Simulation summary

Calculations on a freestanding HfO2 membrane with (111) faces and 5 cation layers, derived from the polar oIII polymorph (Pca2_1) (bulk P along [001], H2O surface density of 3 per 45 Å² on each of the two faces) with r2SCAN on r2SCAN+rVV10 geometries (remark: not checked against measurements; sensitive to the arrangement of H) yield a vacuum-level shift on going from the negatively to the positively polarised face of -2.10 eV. With DFT (r2SCAN), we obtain for C (Fd-3m) (relaxed [100] tensile loading at a fixed hydrostatic pressure of −2 GPa, stress and strain measured from equilibrium at that pressure) an interatomic distance for the most elongated C–C neighbor pair under 42.5% tensile strain of 1.826 Å. Calculations on the reaction [C7H18NO2Si]* + Ru(tmm)(CO)3 → [C7H18NO2Si]Ru(tmm)(CO)2* + CO (Ru(tmm)(CO)3 = tricarbonyl(trimethylenemethane)ruthenium) at a full inhibitor layer of (3-aminopropyl)triethoxysilane (bound by APTES + H* → SiC7H18NO2* + C2H6O; 1.4 per nm²) on a-SiO2 with a surface OH coverage of 4.1 per nm² (10 Pa gas pressure, 1.45 nm² cell) with transition-state theory on ωB97M-V//r2SCAN+rVV10 (remark: not checked against measurements; an unconfirmed saddle; one patch of a glass that a learned potential made; other bonds change too; the slab has a lower form; with estimated vibrations) yield a log₁₀ of the net reaction rate per surface site (s⁻¹) at 150 °C, side reactions ignored of -14.5, a log₁₀ of the net reaction rate per surface site (s⁻¹) at 250 °C, side reactions ignored of -12.1 and a log₁₀ of the net reaction rate per surface site (s⁻¹) at 350 °C, side reactions ignored of -10.4. With DFT (r2SCAN), we obtain for Pca2₁ Hf0.5Zr0.5O2 with 9.38% Zn on cation sites, compensated by vacancies on 4.69% of O sites (σ = 0, single SQS configuration, Zr15Hf14Zn3O61) (remark: linear only in small fields) an average low-frequency dielectric constant at constant strain of 25.1, a κ along the long axis a (static, fixed strain) of 21.3, a low-frequency dielectric constant along [010], clamped cell of 25.7 and a static k value along the polar c axis at fixed strain of 28.2. Calculations on the hcp Ru(0001) / R-3m CaSi2(11-20) junction (stack order bottom → top, 32:3 coincidence-lattice match, strained by at most 1.1%, twist angle 16° between consecutive crystals' close-packed rows) with RPBE (remark: the same calculation in r2SCAN missed its lab check; an idealized interface; a lower structure may exist) yield a work of adhesion between lower ruthenium and upper CaSi2 of 2.55 J m⁻². With DFT (PBEsol), we obtain for the band of the rock of NH2 bonded to Hf and Si (one mode per cell) at the reacting site after the step N-HfCl3* + NH3 → N-HfCl2(NH2)* + HCl (earlier: HfCl4 binds at N-H and loses Cl as HCl) on β-Si3N4(0001) surface terminated with 6.0 NH2 and 6.0 NH per nm² (cell covering 1.5 square nanometres) (remark: not checked against measurements; the product may have lower forms; less sure, as it couples to atoms that were held; rough, from few k-points) an infrared intensity per cell, sum of the two in-plane polarizations of 210 km/mol. Calculations on MoO2Cl2 adsorbed on tetragonal MoSi2(110) with mixed Mo/Si termination with detailed balance with unit sticking on RPBE//rev-vdW-DF2 (remark: the same calculation in rev-vdW-DF2 missed its lab check on binding energies) yield a desorption rate constant at 200 °C, log10(k/s⁻¹) of -1.2, a desorption rate constant at 300 °C, log10(k/s⁻¹) of 2.2 and a desorption rate constant at 400 °C, log10(k/s⁻¹) of 4.6. With DFT (PBEsol), we obtain for the Σ17 (410)[001] symmetric tilt grain boundary in rock-salt TiN (remark: not checked against measurements) a grain boundary energy of 2.248 J m⁻². Calculations on the oxidative-addition channel of the gas-phase Ir(acac)(CO)2 + NH3 reaction leading to IrH(acac)(NH2)(CO)2 (acac: acetylacetonate) with ωB97M-V//ωB97X-D3(BJ) (remark: this method missed its lab check on activation energies) yield an activation enthalpy at 298 K relative to the separated reactants on the singlet surface of 160.8 kJ mol⁻¹. With r2SCAN+rVV10, we obtain for an orthorhombic (Pca2_1) ZrO2(001) ferroelectric capacitor with N-terminated VN(111) electrodes at zero bias (8 cation planes thick, rock-salt VN strained to fit the film, abrupt single-domain model, polarization counted from cubic fluorite, at the interface that the polarization points away from) (remark: not checked against measurements; the electrode is strained by up to 5.0%; an electrode reconstructed; the film reconstructed here) a d_int (last cation plane of the film to first plane of the electrode) of 3.36 Å, a buckling of the first electrode layer of 2.23 Å, an area-normalized Bader charge of the adjacent half-electrode of 1.53 e/nm², an avg. Bader charge, outermost film O of -1.22 e and a z(outermost O) − z(outermost cations) in the film (z pointing outward) of 1.38 Å. Calculations on an interstitial Pt atom in B-Ta2O5 (at the chemical-potential limit giving the lowest formation energy, Δμ(Pt) = 0 eV (elemental reference)) with r2SCAN with HSE06 band edges (remark: a lower state may be missing; an unsure finite-size correction; not checked against measurements) yield a formation energy E_f of the defect with charge +5 for a Fermi level at the top of the valence band of -7.86 eV, a formation energy E_f of the defect with charge +4 for a Fermi level at the top of the valence band of -7.27 eV and a midgap formation energy of 2.21 eV. With DFT (r2SCAN), we obtain for an In atom (bonded to 6 O; to 5 O without the defect; 2.59 Å from the defect) at interstitial H (charge +1; as a hydroxyl; nearest metals In at 2.6 Å, In at 2.6 Å, In at 2.7 Å, In at 2.8 Å and In at 2.8 Å) in amorphous indium zinc oxide with an atomic In:Zn ratio of 1:1 (remark: such values missed their lab check, which had only other elements; a learned potential made the glass; includes a lasting rearrangement of the glass) an indium-115 quadrupolar coupling C_Q of -213 MHz and an electric field gradient asymmetry parameter of 0.64. Calculations on CrB-type SrSi (after r2SCAN structural relaxation, unit cell with c < a < b) with DFT (r2SCAN) yield a v_F (Fermi-surface average) of 4.75 ×10⁵ m/s. With HSE06 ΔSCF, we obtain for a Zn atom (bonded to 3 O at 1.88 to 2.21 Å and 1 N at 1.98 Å; bonded to the added N; 0.2 Å into the amorphous In3GaZn2O8 from the interface) at an O vacancy with added NH (charge 0; 1.1 Å into the amorphous In3GaZn2O8 from the interface) in a stack of amorphous Al2O3 on amorphous In3GaZn2O8 (remark: atoms' shifts narrowly missed their lab check; one small model of the interface) a Zn 2p core-level shift with respect to the mean binding energy in the interior of a-In3GaZn2O8 without the defect of -0.01 eV. Calculations on the gas-phase reaction TaCl(NH2)4 → TaCl(NH2)3 + NH2 with a collision-limit estimate on ωB97M(2)//PBE0-D3(BJ) (remark: not checked against measurements) yield a log10 of an upper bound on the high-pressure rate constant in s⁻¹ at 200 °C of -21.6, a log10 of an upper bound on the high-pressure rate constant in s⁻¹ at 300 °C of -14.5 and a log10 of an upper bound on the high-pressure rate constant in s⁻¹ at 400 °C of -9.5. With r2SCAN+rVV10, we obtain for hydridodimethylaluminium adsorbed on clean (111) facet of Cu (cell footprint 0.88 nm²) an energy change on adsorption of the intact molecule (negative if bound) of -1.75 eV. With harmonic transition-state theory on RPBE//rev-vdW-DF2, we obtain for SiH2Br2* dissociation to SiHBr2* + H* at the (111) surface of molybdenum (remark: it probably has a faster way to split; the saddle is mainly another motion than the bond's breaking; further bonds break past the saddle) a log10 of the rate constant of the forward reaction in s⁻¹ at 200 °C of 12.4, a log10 of the rate constant of the forward reaction in s⁻¹ at 300 °C of 12.4, a log10 of the rate constant of the forward reaction in s⁻¹ at 400 °C of 12.5, a log₁₀(k_−1/s⁻¹), reverse step, per site with θ = 1 for each reacting adsorbate, T = 300 °C of -7.1 and a base-10 logarithm of the reactive sticking coefficient at 300 °C of -4.5. With LC-ωPBE-D3(BJ)/SMD//B3LYP-D4 with no outer waters, we obtain for the aqueous conversion of [Hf(HO2)(OH)(H2O)5]²⁺ (distorted dodecahedral, singlet, ligand bound by 1 O and 1 OH, protonated at coordinated O) to [Hf(HO2)(OH)(H2O)4]²⁺ (pentagonal bipyramidal, singlet, ligand bound by 1 O and 1 OH, protonated at coordinated O) (balanced by liquid water; ligand, in any protonation state: peroxide) (remark: not checked against measurements) a standard Gibbs free energy change at 25 °C of -3.0 kJ mol⁻¹. With PW6B95-D3(BJ)//ωB97X-D3(BJ), we obtain for the gas-phase silylation SiH2I2 + SiH4 → SiH3SiHI2 + H2 (remark: not checked against measurements) an activation enthalpy at 298 K relative to the separated reactants on the singlet surface of 253.2 kJ mol⁻¹. Calculations on a +2 charged peroxide defect (self-trapped holes) in amorphous indium gallium zinc oxide (In:Ga:Zn = 1:3:6) (average taken over sites lying at the VB edge E_V) with DFT (r2SCAN) (remark: a learned potential made the glass; not checked against measurements, and a related check on crystals missed) yield a (0/2+) transition level below the conduction band of 1.74 eV and a (0/2+) transition level above the valence band of -0.31 eV. Calculations on H bound to the C vacancy in HfC (Fm-3m) (H adjacent to 6 Hf) with r2SCAN+rVV10 on rescaled r2SCAN geometries (remark: not checked against measurements) yield a vacancy trapping energy of interstitial hydrogen neglecting zero-point energy (positive when trapping is favorable) of 1.75 eV and an energy released when the vacancy captures an interstitial H atom (positive if exothermic, with r²SCAN zero-point correction) of 1.92 eV. Calculations on Ga-substituted wurtzite Al0.75Sc0.25N (25% cation-site substitution) (zero external stress, single Al24Sc12Ga12N48 SQS cell, concerted ferroelectric switching via layered hexagonal geometry) with DFT-LDA yield a P_s along c (ΔP/2) of 120.9 μC cm⁻². Calculations on the gas-phase ion-pair formation e⁻ + SiBr(OMe)2 → SiBr(OMe)⁻ + OCH3⁺ (rearranged) + e⁻ with r2SCAN-D4//ωB97X-D3(BJ) (remark: not checked against measurements) yield a 0 K thermochemical threshold energy of 9.64 eV. With r2SCAN-D4//PBE0-D3(BJ), we obtain for the gas-phase reaction TiF4 + NH3 → TiF3(NH2) + HF (remark: not checked against measurements) a reaction enthalpy at 298 K of 99.8 kJ mol⁻¹. With HSE06 ΔSCF, we obtain for an O atom (bonded to 2 Hf at 2.04 to 2.05 Å and 1 La at 2.29 Å; bonded to the added La; 2.0 Å into the monoclinic HfO2 from the interface) at an O vacancy with 2 La in place of 2 Hf beside it (charge -1; spin moment 1 μB; 0.9 Å into the monoclinic HfO2 from the interface) in a stack of (001)-oriented monoclinic HfO2 on amorphous SiO2 (remark: atoms' shifts narrowly missed their lab check; one small model of the interface; the mean of any spin-split line; includes a wider rearrangement of the stack) a ΔBE (O 1s, same atom, with defect minus without) of -0.47 eV. Calculations on the aqueous cleavage of the Si-O bond of Si(OH)2-O in the ring Si(OH)2O(SiH2O)4 (a cluster model of SiO2) by water (helped by H3PO4) (3 additional explicit water molecules, 1 M etchant, associative mechanism) with LC-ωPBE-D3(BJ)/SMD//B3LYP-D4 (remark: this method missed its lab check) yield a Gibbs free energy of activation ΔG‡ at 25 °C for the greatest climb from the reactants or any previously reached minimum of 83.3 kJ mol⁻¹ and a log10 of the Eyring rate constant per bond (s⁻¹) at 25 °C and 1 M etchant of -1.8. With transition-state theory with Eckart tunneling on ωB97M-V//ωB97X-D3(BJ), we obtain for the gas-phase ligand exchange Mo(CH2CHCH2)Cp(CO)2 + AlH3 → MoH(CH2CHCH2)(CO)2 + AlH2Cp (remark: not checked against measurements; in ωB97M-V at 300 °C it's limited by the products' separation, so only an upper bound) a log10 of the bimolecular rate constant in cm³/(molecule·s) at 100 °C (high-pressure limit) of -35.1, a log10 of the bimolecular rate constant in cm³/(molecule·s) at 200 °C (high-pressure limit) of -28.9, a log10 of the bimolecular rate constant in cm³/(molecule·s) at 300 °C (high-pressure limit) of -24.9 and a log10 of the bimolecular rate constant in cm³/(molecule·s) at 400 °C (high-pressure limit) of -22.1. Calculations on the second transition state in the aqueous cleavage of the Si-C bond of Si(OH)3-CH2SiH3 (a cluster model of SiC or SiCO) by acid hydrolysis with H3O⁺ (no further explicit waters, etchant at 1 mol/L, direct path with no adduct; at this point: Si-O forms and Si-C breaks) with B3LYP-D4/C-PCM yield a length of the Si–C bond to the leaving group of 2.029 Å, an absolute value of the imaginary frequency of 63 cm-1, a length of the partially formed Si-O bond of 2.708 Å and a forming bond–leaving group bond angle of 172 °. With r2SCAN-D4/SMD//B3LYP-D4, we obtain for the aqueous cleavage of the Si-O bond of SiH3-OSiH3 (a cluster model of hydrogen silsesquioxane) by F⁻ (3 further explicit waters, etchant at 1 mol/L, associative path) (remark: this method missed its lab check; rough, as its top isn't a saddle) a Gibbs free energy of activation ΔG‡ at 25 °C for the greatest climb from the reactants or any previously reached minimum of 61.4 kJ mol⁻¹ and a log10 of the Eyring rate constant per bond (s⁻¹) at 25 °C and 1 M etchant of 2.0. Calculations on the gas-phase abstraction Ni(acac)2 + CH3 → Ni(CH3C(O)CHC(CH2)O)(acac) + CH4 (acac: acetylacetonate) with ωB97X-D3(BJ) (remark: a ground state's spin is unsure) yield a ΔS_r(T = 298 K, P = 1 bar) of -9.4 J/(mol K) and a zero-point energy difference (products minus reactants) of 4.9 kJ mol⁻¹. Calculations on the reaction MoCl5 → MoCl4* + Cl* at a full inhibitor layer of acetylacetone (enol) (bound by Hacac → C5H7O2* + H*; 2.6 per nm²) on bare TiSi2(001) in the C54 phase (cell footprint 1.57 nm²) with optB88-vdW//r2SCAN+rVV10 (remark: not checked against measurements; an unconfirmed saddle; its electronic state is in doubt; the inhibitors move aside, over an unknown barrier; the slab has a lower form) yield an apparent activation energy relative to the separated reactants of -2.14 eV and a ΔE_TS, inhibited minus uninhibited surface, each at its best site of 4.66 eV. With DD-PBE0 on r2SCAN geometries, we obtain for an interstitial Bi in OSG (SiCOH) (a quarter of bridging linkages CH2) (most stable site in each amorphous cell, cell-averaged) (remark: not checked against measurements; the glass is a bond-switching model) a (2+/3+) triple donor level above the valence band of 1.14 eV, a (+/2+) double donor level above the valence band of 2.28 eV, a (0/+) donor level above the valence band of 3.73 eV and a (−/0) acceptor level above the valence band of 6.34 eV.